Calculated properties

the (010) NaLi$_{2}$AsO$_{4}$ surface (space group Pmn2$_{1}$) (10.4 Å film) was studied in r2SCAN, where its surface energy equals 0.48 J/m2.